First-principles data

r2SCAN meta-GGA run on Cs2TeSeO8 (space group #119) finished: enthalpy of formation = -0.85 eV per atom